Computed values

[SCAN] lutetium vanadium oxide (LuVO4) (space group P21), in the unit cell of LuNbO4 (remark: doubtful): hole mass (harmonic mean over directions) = 2.140 m_e
[rev-vdW-DF2] K2AgF4 (space group C2/m): calculated band gap = 0.00 eV